Calculations on the reaction W(CO)6 → W(CO)5* + CO* on clean (110) facet of W (1.13 nm² cell, gas at 10 Pa) with transition-state theory on optB88-vdW//r2SCAN+rVV10 (remark: r2SCAN+rVV10 missed its lab check on sticking probabilities; a lower path may exist; other bonds change too) yield a base-10 logarithm of the reverse rate coefficient in s⁻¹ at 250 °C of 5.8 and a log10 of the reactive sticking probability at 250 °C of 0.0.